DFT results

Compound; Symmetry; System; Theory; Work function [eV]; experiment
Sr (strontium); Im-3m; (111) slab, 10.8 Å thick; r2SCAN; 2.42; Sr (phase not stated): work function = 2.59 eV (polycrystal, not well substantiated, thermionic)
GeLa2Pd2 (101); P4/mbm; 10.6 Å thick; r²SCAN+D3(BJ)-ATM; 2.93; -